First-principles data

Y₂Se₃ in Ia-3
functional: derived from a search for surface states (r2SCAN)
semi-local surface gap normalised to the bulk value, Eg,surf/Eg,bulk: 95 %

La7LuInAl7O24 in P1
functional: r²SCAN
shear modulus: 111 GPa
elastic modulus (E): 279 GPa

W₂HfO₈ in P2₁3
functional: r2SCAN+rVV10
mean atomic volume: 17.4 Å³/atom

ordered CdTe₀.₂₅S₀.₇₅ in P-43m
functional: r2SCAN+rVV10
mean atomic volume: 27.2 Å³/atom

LiTl7Sn8P8S32 in P1
functional: HSEsol
mean atomic volume: 24.5 Å³/atom

GaInCuAgTe₄(100) slab in I-4
functional: r²SCAN
surface formation energy: 0.58 J m-2

Tl₂GeSe₃ in P-1
functional: r²SCAN
mean atomic volume: 30.5 Å³/atom

Ga₈IrZr₂ in P4/mmm
functional: r²SCAN
mean atomic volume: 17.1 Å³/atom

PaB12 in Fm-3m
functional: r²SCAN
compression modulus: 247 GPa

In₃Ir₂Hf₃ in P-62m
functional: r²SCAN
crystallographic density Dx: 13.37 g cm⁻³
E_hull (compound itself excluded from the hull): -54 meV atom⁻¹
cohesive energy: 5.79 eV per atom
electronic density of states at the Fermi level N(EF): 0.29 per eV per atom

half-Heusler BiNiHo
functional: r²SCAN
formation energy from the elements: -0.77 eV per atom

MgS2O7 in P-1
functional: r²SCAN
formation energy from the elements: -1.79 eV per atom

AlYCaO₄(001) slab in Cmcm
functional: r²SCAN
remark: may be polar
surface formation energy: 3.09 J m-2

InCdSbTe(010) slab in Pmn2₁, against: water
functional: band alignment (HSE06, as a correction to r2SCAN+rVV10)
band-edge margin for hydrogen production at pH 7 with the HSE06 hybrid functional: 0.06 eV
HSE06 driving force for water oxidation at pH 7: -0.25 eV
minimum HSE06 band-edge margin of the lowest-energy surface for straddling the water redox potentials at neutral pH: -0.25 eV

ordered Ba₀.₈₇₅Ca₀.₁₂₅WO₄(103) slab in I-4
functional: r²SCAN
surface formation energy: 0.56 J m-2

Sr2ScCrAsO3 in P4/nmm
functional: r²SCAN
shear modulus: 50 GPa
elastic modulus (E): 126 GPa